We ran rSCAN on a neutral N interstitial in Ca8PdAu5 [I-4] (28-atom cell) and found that its density of states N(E) averaged over approximately EF ± 0.4 eV is 0.496 states/eV per atom.
We ran r²SCAN+SOC on neutral v_{Se} (site 2 of 2) in Y4AsSe3 [Cmmm] (32-atom supercell) and found that its density of states N(E) averaged over approximately EF ± 0.4 eV is 0.435 states/eV per atom.
When a neutral Pb vacancy in La5Pb3Sb [P63/mcm] (36-atom cell) is calculated with DFT-LDA, the density of states N(E) averaged over approximately EF ± 0.4 eV is 0.892 states/eV per atom.
When Ti2Pt2SSe7 [P3m1] is calculated with r²SCAN+SOC, the density of states N(E) averaged over approximately EF ± 0.4 eV is 0.313 states/eV per atom.
When Ca_{Y} in YAg2Si2 [I4/mmm] (1 in every 5 substituted) is calculated with r²SCAN+rVV10, the density of states N(E) averaged over approximately EF ± 0.4 eV is 0.220 states/eV per atom.
When Zr_{W} in WRh3 [P6_3/mmc] (1 in every 6 substituted) is calculated with r2SCAN meta-GGA (remark: doubtful: the average over energy may be far from the value at the Fermi level itself, and can even change the other way), the density of states N(E) averaged over approximately EF ± 0.4 eV is 0.654 states/eV per atom.
We ran HSE12 on Cd_{Sb} in Sn4SbAs2 [I-42m] (1 in every 5 substituted) and found that its density of states N(E) averaged over approximately EF ± 0.4 eV is 0.162 states/eV per atom.
When Y8As4P3S [R-3m] is calculated with r2SCAN meta-GGA, the density of states N(E) averaged over approximately EF ± 0.4 eV is 0.162 states/eV per atom.